| Formula | Space group | Case | Theory | Remark | Result |
|---|---|---|---|---|---|
| magnesium telluride (MgTe) | P6$_{3}$/mmc | - | r²SCAN+rVV10 | - | energy above competing phases 27 meV/atom |
| Au$_{5}$Cu$_{2}$Ni | P4/mmm | - | DFT (r2SCAN) | - | density 16.00 g/cm³; energy above competing phases 32 meV/atom; cohesive energy 3.70 eV/atom; states at Fermi level 0.38 per eV per atom |
| Al$_{4}$Ni$_{3}$O$_{9}$ | P-1 | (001) surface plane | DFT (r2SCAN) | - | surface energy 1.0 J/m² |
| Al$_{2}$ZnZr | P4/mmm | (111) surface plane | RPBE | - | adsorption energy of Cl by RPBE -1.39 eV; adsorption energy of OH by RPBE -1.10 eV; adsorption energy of Cl less that of OH by RPBE -0.29 eV |
| ReIr7 | Fm-3m | (111) surface | DFT (r2SCAN) | - | surface energy 2.5 J/m² |
| Pt3Sb2 | Ibam | no spin | DFT (r2SCAN) | - | calculated band gap 0.0 eV |
| FeScGe$_{2}$ | Pbam | (100) surface plane | DFT (r2SCAN) | - | work function 3.7 eV |
| CuKP$_{2}$S$_{6}$ | I4/mcm | - | DFT (r2SCAN) | - | formation energy -0.5 eV per atom |
| BiK$_{3}$Se$_{3}$ | P2$_{1}$3 | - | r²SCAN+rVV10 | - | density 4.12 g/cm³; energy above competing phases -43 meV/atom; cohesive energy 3.04 eV/atom |
| Ce4Si3 | I-43d | - | PBEsol with Hubbard-I f levels | - | calculated gap in the Hubbard-I limit, where it is zero or a 4f level sets it 0.00 eV |
| CuBaLiSiTe$_{4}$ | I-4 | (211) surface plane | DFT (r2SCAN) | - | surface energy 0.3 J/m² |
| Ir$_{2}$NiO$_{6}$ | P321 | (21-31) surface plane | DFT (r2SCAN) | - | surface energy 1.8 J/m² |
| ordered Hg$_{0.5}$Cd$_{0.25}$Zn$_{0.25}$Te | I-42m | - | r²SCAN+rVV10 | - | bulk modulus 45 GPa |
| Ca2SbI | R-3m | - | r²SCAN+rVV10 | - | density 4.00 g/cm³; energy above competing phases 14 meV/atom; cohesive energy 3.65 eV/atom |
| Zn$_{4}$KP$_{3}$ | Cmcm | (010) surface plane | DFT (r2SCAN) | - | surface energy 0.4 J/m² |
| TaSc$_{15}$Bi$_{12}$Ca$_{16}$S$_{20}$ | R3m | - | r²SCAN+rVV10 | the magnetic order is undecided | largest atomic moment 1.17 μB; magnetisation 0.02 T; size of the spin polarisation at Fermi level 15 % |